First-principles data

Calculations on gas-phase negative ion formation via e⁻ + SbCl5 → SbCl4⁻ + Cl with r2SCAN-D4//ωB97X-D3(BJ) (remark: not checked against measurements) yield a thermochemical onset at 0 K of -2.02 eV.